DFT results

Calculations on Zn2SiS4 in Fd-3m with r²SCAN (remark: doubtful) yield a static dielectric constant of 18. With GGA-PBEsol, we obtain for hexagonal gallium(III) sulfide in P6_1 (+1% biaxial strain in the (11-20) plane) a static dielectric constant of 10. In the lab, unstrained Ga2S3 (γ, F-43m) shows a static permittivity of 7.5 (298 K, infrared reflectivity). Calculations on CsGaH4 in F-43m with r²SCAN yield a static dielectric constant of 5. With r²SCAN, we obtain for zinc cyanamide (ZnCN2) in R-3m a static dielectric constant of 16. Calculations on CsLuSeTe in R3m with GGA-PBEsol yield a static dielectric constant of 14. With GGA-PBEsol, we obtain for LuScAs2O8 in I-4m2 (+1.5% shear strain between [001] and [100]) a static dielectric constant of 12. Calculations on Cu2SiO3 in Cmc2_1 with r²SCAN (remark: doubtful) yield a static dielectric constant of 6. With GGA-PBEsol, we obtain for elpasolite Na2LiAlH6 a static dielectric constant of 12. With GGA-PBEsol, we obtain for Cs2SnCd2Te4 in C2/m (on the lattice of Rb2SnCd2Te4) a static dielectric constant of 20. Calculations on Rb2SF4Br2 in I4/mmm with GGA-PBEsol yield a static dielectric constant of 15. With GGA-PBEsol, we obtain for NaAlS2 in R-3m a static dielectric constant of 12. Calculations on Ba4RhAsBr2 in P2/m with GGA-PBEsol (remark: doubtful) yield a static dielectric constant of 23. With r²SCAN, we obtain for Cd3Al2Se6 in R3 a static dielectric constant of 9. With r²SCAN, we obtain for wolframite-type scandium tantalate (+2% uniaxial strain along [100]) a static dielectric constant of 23. With GGA-PBEsol, we obtain for InAlP2 in P-4m2 (+3% biaxial strain in the (100) plane, other dimensions held) (remark: doubtful) a static dielectric constant of 13. Calculations on Li3H3I2ClBr3 in Cm with r²SCAN yield a static dielectric constant of 5. Calculations on wolframite indium tantalate (+1% uniaxial strain along [010]) with r²SCAN yield a static dielectric constant of 17. With GGA-PBEsol, we obtain for RbNaZn2P2 in P-3m1 (remark: doubtful) a static dielectric constant of 14. With GGA-PBEsol, we obtain for Cu2InBSe4 in I-4 (remark: doubtful) a static dielectric constant of 14. Calculations on Ba2SeTe in R-3m with r²SCAN yield a static dielectric constant of 12. With GGA-PBEsol, we obtain for rhombohedral perovskite lanthanum aluminate a static dielectric constant of 27. In experiments on LaAlO3 (R-3c), the static permittivity is 23 (perovskite, ceramic, at microwave frequency). With r²SCAN+D3(BJ)-ATM, we obtain for CsRb5OTe2 in Cm a static dielectric constant of 9. With r²SCAN, we obtain for gittinsite (CaZrSi2O7) a static dielectric constant of 11. With r²SCAN, we obtain for KYSe2 in C2/m a static dielectric constant of 11. Calculations on RbTaF6 in Fm-3m (+2% uniaxial strain along [001], other dimensions held) with r²SCAN+D3(BJ)-ATM yield a static dielectric constant of 3. With GGA-PBEsol, we obtain for B-type scandium oxide (+0.75% uniaxial strain along [001]) a static dielectric constant of 25. As measured, unstrained Sc2O3 (phase not stated) has a static permittivity of 14 (single crystal, 298 K, 50 Hz to 50 kHz). With GGA-PBEsol, we obtain for Ba3Sn2O7 in Cmmm (-1% biaxial strain in the (001) plane) a static dielectric constant of 26. With GGA-PBEsol, we obtain for silver tetracyanoborate (AgBC4N4) in P-43m (+2.25% uniaxial strain along [111]) a static dielectric constant of 3. With r²SCAN, we obtain for lead titanate (PbTiO3) in P2_1/m (-3% biaxial strain in the (100) plane) a static dielectric constant of 24. In experiments on unstrained PbTiO3 (P4mm), the static permittivity is 190 (298 K). Calculations on CsAgBr2 in R-3m with r²SCAN yield a static dielectric constant of 9. Calculations on CsClF6 in R-3m with GGA-PBEsol yield a static dielectric constant of 8. Calculations on Bi2Sn2O7 in C2/m (at 12 GPa) with GGA-PBEsol yield a static dielectric constant of 43.